DFT results

rhombohedral LiBa₂Zn (No. 160) / rev-vdW-DF2 / ΔE_f -0.08 eV atom⁻¹
Bi16Sc15AsO48 (R3) / r2SCANh / ΔE_f -2.44 eV atom⁻¹
triclinic Fe₁₅O₁₆ (No. 1) / HSE06 / ΔE_f -1.54 eV atom⁻¹
orthorhombic FeCoP (No. 62) / revTPSS / ΔE_f -0.60 eV atom⁻¹